Computed values

Within rev-vdW-DF2, Sn4S5Te3 in P3m1, no. 156 is found to have a volume of 26.1 Å³ per atom.
Within r²SCAN, CrRh2Pb in I4/mmm (-1% biaxial strain in the (001) plane) is found to have a reflectance at 589 nm of 63.85 %, a refractive index at 589 nm of 3.877, an extinction coefficient at 589 nm of 4.372, a refractive index at 193 nm of 1.535 and an extinction coefficient at 193 nm of 1.934.
Within HSE06, A15 triniobium germanide in Pm-3n, no. 223 (-1.5% equibiaxial strain in (111)) (remark: doubtful: the cells may differ in a second way, such as a distortion that only some of them made, so their differences needn't come from the stated change) is found to have a density of states within about 0.2 eV of the Fermi level of 0.976 states/eV per atom.
AlBP2 in R3m, no. 160 was studied in PBEsol, where its elastic constant C33 equals 280.9 GPa, its elastic constant C44 equals 49.61 GPa, its Poisson's ratio (Hill average) equals 0.248, its Vickers hardness (empirical estimate) equals 10.00 GPa, its longitudinal speed of sound in a polycrystal equals 8.683 km/s and its transverse speed of sound in a polycrystal equals 5.026 km/s.